{"compound": "orthorhombic RbIn2CoF10", "space_group": "Pmma, no. 51", "method": "PBE+U", "net spin moment [μB per atom]": 0.0}
{"compound": "tetragonal ordered Ba0.5Sr0.5TiO3", "space_group": "P4mm, no. 99", "system": "+1.6% biaxial strain in the (001) plane, other dimensions held", "method": "DFT (PBE)", "total energy per atom referenced to zero strain [meV per atom]": 7.191, "direction-averaged in-plane stress σip (positive for tension) [GPa]": 5.518}
{"compound": "hcp gold", "space_group": "P63/mmc, no. 194", "system": "+0.5% biaxial strain in the (11-20) plane", "method": "DFT (PBE)", "remark": "doubtful", "D(E) averaged from about 0.2 eV below to about 0.2 eV above EF [states/eV per atom]": 0.311}
{"compound": "tetragonal RuNiCuAl", "space_group": "P4mm, no. 99", "method": "DFT (PBEsol)", "remark": "doubtful", "mean Fermi speed [10⁵ m/s]": 2.843}
{"compound": "tetragonal Zr2CN", "space_group": "P4/mmm, no. 123", "method": "PET-MAD-S 1.6 (machine-learned potential)", "frequency of the lowest Γ-point optical mode (negative values denote imaginary frequencies) [cm^-1]": 188.5}
{"compound": "orthorhombic Sr2MnAs2", "space_group": "Cmcm, no. 63", "method": "DFT (PBE)", "formation energy from the elements [eV/atom]": -0.7}
{"compound": "monoclinic ordered Sn1.5Ge0.5SiN4", "space_group": "Pm, no. 6", "method": "HSE06@PBE", "theoretical energy gap [eV]": 2.5}
{"compound": "perovskite cesium cadmium fluoride", "system": "+3.6% shear strain between [001] and [110]", "method": "PBE+D4", "total energy per atom referenced to zero strain [meV per atom]": 1.678, "shear component of the stress tensor [GPa]": 0.794}
{"compound": "monoclinic ordered Cd0.5Hg0.5Se0.75Te0.25", "space_group": "Pm, no. 6", "method": "MACE-MPA-0 (machine-learned potential)", "K0 [GPa]": 38}
{"compound": "α-GeTe", "space_group": "R3m", "method": "MACE-MPA-0 (machine-learned potential)", "frequency of the lowest Γ-point optical mode (negative values denote imaginary frequencies) [cm^-1]": 109.6}
{"compound": "ScLaCrGa6", "space_group": "F-43m", "method": "PET-OMat-S (machine-learned potential)", "formation energy from the elements [eV/atom]": -0.4}
{"compound": "Nb2GeS", "space_group": "Imm2", "method": "revTPSS", "mean Fermi speed [10⁵ m/s]": 3.415}